First-principles data

(101̄1)-oriented alpha-Zr surface, 14.8 Å thick film by PBE => average DOS within approximately ±0.2 eV of the Fermi level 1.324 states/eV per atom
Pt₂SSeTe₂ (Pm), Seᵢ×, 24-atom supercell by rev-vdW-DF2 => maximum displacement of a host atom from its unrelaxed position 1.869 Å
Zr₂N₂ClBr, sheet by PBE => a-axis length 3.647 Å, geometric thickness (center to center of the outermost atoms) 6.410 Å
half-Heusler SnCuMg, Al_Mg, 1 of 8 replaced by r²SCAN => substitutional energy 0.33 eV
SnSSe (P6₃mc), sheet, 2-layer stack by HSE06@PBE (remark: doubtful) => ionization energy 6.81 eV
GeBiSbTe₄ (Pm), sheet, 1 monolayer by PBE (remark: doubtful) => electron affinity (EA) 4.56 eV
(0 0 1)-oriented rock-salt YSe surface, 17.1 Å thick film by PET-OMAD-S (machine-learned potential) => surface energy per unit area 0.48 J/m2
purple plague (Al₂Au) (Fm3̄m) by SevenNet-l3i5 (machine-learned potential) => compression modulus 103 GPa
BiSbSe3 (R3m) by r2SCAN+D3(BJ) => calculated bandgap energy 0.15 eV
3R-MoS₂, sheet, 3-layer stack by PBE0@PBE => calculated bandgap energy 2.17 eV
SnGeO₄ (Cmmm), Ge_Sn×, 24-atom supercell by PBE0+D3(BJ) => calculated widest gap in the density of states around EF 3.278 eV, calculated occupied-unoccupied gap 3.278 eV
rutile RuO₂, Oᵢ×, Ru-rich environment, 24 atoms per supercell by PBEsol => defect formation enthalpy ΔHf 4.62 eV